Task: estimate the DFT (r2SCAN) result for orthorhombic AgPd₃ZrHf in #44.
Answer: formation energy -0.67 eV per atom

Task: estimate the DFT-PBEsol result for Ba3SrO4 in Cmmm (remark: without LO-TO splitting).
Answer: highest zone-center phonon 409 cm⁻¹